| Crystal | System | Method | Remark | Quadrupole coupling C_Q of ¹⁷O [MHz] |
|---|---|---|---|---|
| InGaZnO4 with an amorphous structure | O atom (bonded to 2 Ga and 1 Zn; 3.58 Å from the defect) at an O vacancy holding one H (charge +1; as H on metal; the missing O was bonded to 1 In and 2 Ga; nearest metals Ga at 1.9 Å, Ga at 2.1 Å, In at 2.3 Å, Zn at 2.8 Å and Zn at 3.1 Å) | LAK on r2SCAN geometries | such values missed their lab check; a learned potential made the glass; includes a lasting rearrangement of the glass | 4.08 |